Computed values

## Sr2YF7 (Cm, No. 8)
DFT-r2SCAN results
enthalpy of formation: -4.4 eV/atom

## Ag2MgGeS4 (Pmn2_1, No. 31)
DFT-r2SCAN results
V/N: 22 A^3/atom

## Ag2Sn2Te3 (P2_1/c, No. 14)
r2SCAN+rVV10 results
ρ_calc: 6.85 g/cm^3
energy above the lowest-energy combination of other phases: 103 meV atom⁻¹
cohesive energy Ec: 3.07 eV/atom
DOS(EF): 0.05 per eV per atom

## ZnHfO3 (P21)
DFT-r2SCAN results
computed minimum vertical gap between the valence and conduction bands: 1.75 eV

## ordered GaAs0.6P0.4 (Cmc2_1, No. 36)
DFT-HSE06 results
total magnetic moment per atom: 0.0 μB per atom

## Ti2MoFe6 (P6_3/mmc, No. 194)
DFT-r2SCAN results
enthalpy of formation: -0.1 eV/atom

## CsMn2TeF3 (I-4m2, No. 119)
DFT-r2SCAN results
ρ_calc: 4.93 g/cm^3
energy above the lowest-energy combination of other phases: 123 meV atom⁻¹
cohesive energy Ec: 3.90 eV/atom

## CoAlB3O7(OH) (Fmm2)
DFT-r2SCAN results
rigidity modulus: 170 GPa
elastic modulus (E): 417 GPa